SiSe2 (Pna21) by r2SCAN → G 19 GPa, Young's modulus 44 GPa
BaSnN$_{2}$ (R$\bar{3}$m) by r²SCAN+rVV10 → formation energy from the elements -0.3 eV/atom
WC (P6$_{3}$/mmc) by r2SCAN → computed bandgap 0.0 eV; vs experimental value: WC (P-6m2): band gap = 0 eV (a metal, no gap)
emplectite (BiCuS$_{2}$) by HSE06 → computed minimum direct energy gap 1.43 eV, computed energy gap including spin-orbit interaction 1.02 eV; vs experimental value: band gap = 1.65 eV (approximate value), band gap = 1.65 eV
Li3Ba4CuAs4 (P63/mmc) by r2SCAN → G 31 GPa, Young's modulus 75 GPa
La$_{18}$InSn$_{4}$VO$_{36}$ (P3) by r2SCAN → ρ 5.94 g/cm³, signed distance to the hull of all other phases (positive above) 123 meV/atom, E$_{coh}$ 6.38 eV/atom
Nb$_{3}$Cu$_{2}$Pb$_{2}$ (I4/mmm) by r2SCAN → bulk modulus K 58 GPa
GaGe$_{2}$As (I$\bar{4}$2d) by r²SCAN+rVV10 → G 46 GPa, Young's modulus 113 GPa
Pt3AlGeSi (P21/c), (001) surface by r2SCAN → γ$_{surf}$ 1.6 J/m²
Sc$_{4}$Te$_{4}$Se (I4/m) by r2SCAN → ρ 5.33 g/cm³, signed distance to the hull of all other phases (positive above) 55 meV/atom, E$_{coh}$ 4.57 eV/atom, DOS at E$_{F}$ 0.61 per eV per atom
Sr7AuTa32O88 (C2) by r2SCAN (remark: the magnetic order is undecided) → maximum on-site magnetic moment 0.40 μB, saturation magnetization 0.01 T
GaAl2As3 (Cc) by r²SCAN+rVV10 → atomic volume 23 Å³/atom